FeOsO4 (P2_12_12, #18), transition: Néel by HSE06 fit to orders => MFA antiferromagnetic ordering temperature T_N by total-energy mapping with the HSE06 hybrid functional 1166 K, Weiss temperature θ from exchange constants fitted to HSE06 spin-configuration energies -817 K